DFT results

HSE06 predicts that a neutral palladium self-interstitial in monoclinic Pd4ZrHf2Si4 (#12) (33-atom simulation cell) has a calculated energy separation between the highest filled and lowest empty states of 0.000 eV. LDA predicts that In2Ga2S3Te (P3m1) has a calculated largest E_g near the Fermi energy of 0.279 eV and a calculated energy separation between the highest filled and lowest empty states of 0.279 eV. MACE-MPA-0 (machine-learned potential) predicts that substitutional chromium on the titanium site in B2 CoTi (#221) (1 out of 16) has an energy of substitution of 1.17 eV. HSE06 gives tetragonal InCuAg4 (#123) (remark: doubtful: it includes the strain energy of another functional's geometry) a formation energy from the elements of 0.02 eV atom⁻¹.